Calculated properties

DFT-r2SCAN predicts that Zr<sub>7</sub>Sc<sub>20</sub>N<sub>26</sub> [R3m, #160] has a shear modulus of 167 GPa and a Young's modulus of 399 GPa.
DFT-r2SCAN predicts that Zn<sub>2</sub>BeNi<sub>3</sub> [P4/mmm, #123] has a shear modulus of 88 GPa and a Young's modulus of 226 GPa.
DFT-r2SCAN gives FeErC [P4<sub>2</sub>/mmc, #131] a shear modulus of 65 GPa and a Young's modulus of 166 GPa.
DFT-r2SCAN predicts that ZnAu<sub>3</sub>Ba<sub>2</sub> [Fmmm, #69] has a shear modulus of 14 GPa and a Young's modulus of 38 GPa.